Task: estimate the PET-OMat-S (machine-learned potential) result for Sc3RhCo2Ge3 (space group Amm2).
Answer: G_Hill 68.56 GPa, Young's modulus E in the Hill approximation 175.5 GPa, Poisson's ratio from the Hill-averaged bulk and shear moduli 0.280, longitudinal wave speed cL in a polycrystal 5.781 km s⁻¹, speed of sound (shear waves, polycrystal) 3.198 km s⁻¹ and ΘD (elastic) 422.9 K

Q: What does N12-SX give for HfTe (space group I4_1md)?
A: The computed Eg is 0.00 eV.

Task: estimate the HSE result for neutral V_O (site 1 of 8) in Mg3Ga2GeO8 (space group Cm) (28-atom host supercell, chemical potentials taken from the elemental phases).
Answer: ΔEf 4.54 eV

Task: estimate the PET-OMAD-S (machine-learned potential) result for the (101) surface of TaAl (space group I41/amd) (10.7 Å film).
Answer: specific surface energy 2.26 J m-2